NbRu (space group P4/mmm) by DFT (r2SCAN) => mean density of states in a window of roughly ±0.2 eV centred on EF 1.107 states/eV per atom, mean magnitude of the group velocity on the Fermi surface 4.701 10⁵ m/s
Al7P6As (space group Cm) by PET-MAD-S 1.6 (machine-learned potential) => formation enthalpy -0.72 eV/atom
Ga2Al2As3Sb (space group Pm) by DFT (r2SCAN) => ρ_calc 4.614 g/cm3, average nearest-neighbor distance ⟨dNN⟩ 2.481 Å, a-axis lattice constant 5.781 Å, unit cell dimension b 4.098 Å, lattice parameter c 8.203 Å, interaxial angle β in the conventional cell 90.09 degrees
CuAl5 (space group Pmmn), under 4.5 GPa by DFT (r2SCAN) => V/N 14.5 Å^3/atom
Li2Mg4CoAu (space group R-3m) by DFT-PBE => computed energy band gap 0.00 eV
HfSSe, 2D form by BLYP+SOC => computed minimum direct band gap 1.391 eV
ThHg2 (space group P6_3/mmc), -1.2% biaxial strain parallel to (10-10) by DFT (r2SCAN) (remark: without LO-TO splitting) => highest optical phonon frequency at Γ 133 cm^-1
Cd3HgS4 (space group P3m1) by DFT-PBE (remark: doubtful: it includes the strain energy of another functional's geometry) => formation enthalpy -0.54 eV/atom